First-principles data

Q: What does r2SCAN meta-GGA give for Mo12NiSi3 (Pmmm)?
A: The reflectance (λ = 450 nm) is 60 %, the reflectance (λ = 550 nm) is 61 %, the reflectance (λ = 633 nm) is 62 % and the reflectance (λ = 650 nm) is 62 %.

Task: estimate the r2SCAN meta-GGA result for Pd5ZnIn2 (Pbam).
Answer: reflectance (λ = 450 nm) 54 %, reflectance (λ = 550 nm) 62 %, reflectance (λ = 633 nm) 67 % and reflectance (λ = 650 nm) 69 %

Task: estimate the r2SCAN meta-GGA result for ScTaAl2 (Pmmm).
Answer: reflectance (λ = 450 nm) 50 %, reflectance (λ = 550 nm) 50 %, reflectance (λ = 633 nm) 52 % and reflectance (λ = 650 nm) 53 %

Task: estimate the r2SCAN meta-GGA result for ScZrNiRu (Pmmm).
Answer: reflectance (λ = 450 nm) 47 %, reflectance (λ = 550 nm) 45 %, reflectance (λ = 633 nm) 48 % and reflectance (λ = 650 nm) 48 %